DFT results

| Crystal | Space group | System | Functional | Remark | Result | observed |
|---|---|---|---|---|---|---|
| NbFeCaBaO6 | #216 | - | AM05 | not the ground state | theoretical band gap 0.0 eV | - |
| MgAlCH | #123 | [110] axis strained uniaxially by +0.75% | DFT (PBE) | - | density of states N(E) averaged over approximately EF ± 0.2 eV 0.104 states/eV per atom | - |
| ReMo3S6Se2 | #156 | - | GFN1-xTB (tight binding) | doubtful: it relaxed to a cell whose proportions differ from the given one's by over 8% | density of states N(E) averaged over approximately EF ± 0.4 eV 0.268 states/eV per atom | - |
| WMgSr2O6 | #87 | [001] axis strained uniaxially by -0.5% | DFT (PBE) | doubtful | hole effective mass (harmonic mean over directions) 1.861 m_0 | - |
| L12 AgPt3 | - | - | r2SCAN meta-GGA | - | density ρ 18.36 g/cm^3; average nearest-neighbor distance 2.809 angstrom; unit-cell parameter a 3.972 angstrom; avg. NN distance at the Ag site (12 neighbors) 2.809 angstrom | a = 3.88 Å (γ, L1_2 (AuCu3 type), composition approximate) |
| MoHfCAs | #156 | - | DFT-LDA | - | V/N 14 A^3/atom | - |
| alpha-CTa2 | #164 | - | DFT (PBEsol) | - | single-crystal elastic constant C13 152.7 GPa; single-crystal elastic constant C33 522.6 GPa; single-crystal elastic constant C44 136.7 GPa; ωp ∥ c 3.776 eV; direction-averaged ρλ 22.68 10⁻¹⁶ Ω m²; ρλ perpendicular to the c-axis 23.90 10⁻¹⁶ Ω m² | - |
| cotunnite-type SrH2 | #62 | - | HSE06@PBE | - | theoretical band gap 4.1 eV | - |